Computed values

planar-constrained hexagonal h-AlN with 4.17% of the cations replaced by Li and 8.33% by Hf, stress-free, one quasi-random Al42Hf4Li2N48 cell / r2SCAN meta-GGA (remark: not checked against measurements) / a-axis length: 3.342 Å / lattice parameter c: 4.194 Å
polar Pca2₁ phase of ZrO2 with 12.5 cat.% Sc and 6.25 cat.% Mo, stress-free, one quasi-random Zr26Sc4Mo2O64 cell / DFT (PBEsol) (remark: not checked against measurements) / a-axis length: 5.256 Å / unit-cell parameter b: 5.033 Å / lattice parameter c: 5.058 Å